First-principles data

Formula & Space group & Method & Vd \\
\hline
RbIBr & I4/mmm & r²SCAN+rVV10 shifted to the HSE06 gap & 5.3 \\
Ac4CuO7 & C2/m & r²SCAN shifted to the HSE06 gap & 8.8 \\
C12H12O4 & P21 & r²SCAN+rVV10 shifted to the HSE06 gap & 7.1 \\
C13H8BrClFNO & P-1 & r²SCAN+rVV10 shifted to the HSE06 gap & 6.5 \\
ZnIn2SnF6 & R-3 & r²SCAN shifted to the HSE06 gap & 5.1 \\
C13H14N4O5 & P-1 & r²SCAN+rVV10 shifted to the HSE06 gap & 6.3 \\
FrBrCl2 & R-3m & r²SCAN+rVV10 shifted to the HSE06 gap & 19 \\
C15H10BrFO & P-1 & r²SCAN+rVV10 shifted to the HSE06 gap & 9.1 \\
C9H8BrNO2 & P-1 & r²SCAN+rVV10 shifted to the HSE06 gap & 4.7 \\
C10H12N2OS2 & P-1 & r²SCAN+rVV10 shifted to the HSE06 gap & 7.5 \\
C16H20N2O8 & P-1 & r²SCAN+rVV10 shifted to the HSE06 gap & 3.4 \\